DFT results

Crystal, Space group, Functional, Net magnetic moment [μB/atom]
In3ZnY8, "P63mc, hexagonal", r2SCAN, 0.20